Calculated properties

Ni₂BaSi (R3m, rhombohedral) was studied in PBEsol, where its cell volume per atom equals 19.6 Å3/atom.
Within PET-OMat-S (machine-learned potential), ordered Sn₀.₂Si₀.₈C (R3m, rhombohedral) is found to have a single-crystal elastic constant C44 of 133.0 GPa, a Poisson's ratio (Hill) of 0.166, a Vickers hardness (empirical model) of 23.23 GPa, a longitudinal sound velocity v_l (polycrystalline) of 9.605 km s⁻¹, a v_t (polycrystal) of 6.078 km s⁻¹ and a Debye temperature derived from elastic moduli of 879.2 K.
Within HSE06, β-cristobalite SiO2 (I-42d) (+6.75% shear strain between [100] and [001]) is found to have an average electron effective mass of 0.56 m_e. In the lab, SiO2 (amorphous) shows an electron mass of 0.5 m_e (film, tunnelling effective mass, thermally grown thin oxide, Fowler-Nordheim tunnelling).
C18H18Br2N2O2 (P-1) (at 1 GPa) was studied in sX-LDA (remark: doubtful), where its average electron effective mass equals 1.84 m_e.
Ni₃Cr (Pmmm, orthorhombic) (+0.5% biaxial strain in the (001) plane) was studied in TASK, where its DOS near E_F (about ±0.2 eV) equals 1.294 states/eV per atom, its mean Fermi speed equals 1.899 10⁵ m/s, its spin polarisation near the Fermi level equals 13.39 % and its highest spin moment of any atom equals 2.814 μB.
ordered TlGaSe₁.₇₅Te₀.₂₅ (P3m1, trigonal) was studied in r2SCAN+D3(BJ) (remark: doubtful), where its unit cell dimension c equals 33.05 angstrom.
C₁₆H₁₂N₂O₈PtS₄ (P-1, triclinic) (at 6 GPa) was studied in rVV10, where its lowest zone-center optical phonon frequency (negative if imaginary) equals 75.44 cm⁻¹.
Within PBEsol, Co₃Ir₃W₂ (P-6m2, hexagonal) (-0.75% biaxial strain in the (11-20) plane) is found to have a cell volume per atom of 12.9 Å3/atom.
Within r2SCAN+rVV10, NiSe₅SF₂ (P1, triclinic) (remark: doubtful: two programs disagree under rev-vdW-DF2) is found to have a cell length a of 4.188 angstrom.
Within HSE06+D3(BJ), CH3Cl3Sn (Pnma) (+3.6% shear strain between [001] and [010]) is found to have a computed minimum direct band gap of 5.115 eV and a hole effective mass (harmonic mean over directions) of 1.345 m_e.
Within PBEsol, SnPdMgLi (P-42m, tetragonal) is found to have an enthalpy of formation of -0.56 eV atom⁻¹.
Within SevenNet-0 (machine-learned potential), ordered Sn₀.₅Ge₀.₂₅Si₀.₂₅O₂ (I-4, tetragonal) is found to have an enthalpy of formation of -1.81 eV atom⁻¹.